- La₂ZnPtO₆ (space group P2₁/c), point defect Se_O (site 3 of 3), 1 of 24 replaced: HSE06 unit cell dimension a 5.610 Å, unit cell dimension b 5.830 Å, c lattice constant 9.733 Å, avg. dopant–NN distance (2 neighbors) 2.320 Å, volume change per atom 4.111 %